crystal; space group; system; method; remark; result
Ga2InBSb3P; Cm; -; PBEsol; -; lowest optical phonon frequency at Γ (imaginary shown as negative) 25.76 1/cm
Fe3CoMn2; P4/mmm; at 5 GPa; PBEsol; doubtful; ΔV/V_0 -2.140 %